Within r2SCAN+rVV10, CsGaSnTe$_{4}$ (space group P4/nbm) is found to have a calculated smallest direct band-gap energy E$_{g}$,dir of 0.90 eV.
Within r²SCAN, Sr$_{5}$CuF$_{12}$ (space group Amm2) is found to have a magnetic moment per atom of 0.00 μB per atom.